Calculated properties

According to PBE, a 2D sheet of Cd₂I₂BrCl (remark: doubtful: the cell and its end members may not have kept one structure) has a mixing enthalpy ΔH_mix with respect to Cd₂I₃Cl and Cd₂Br₃Cl in the same 2D structure of -0.024 meV per atom.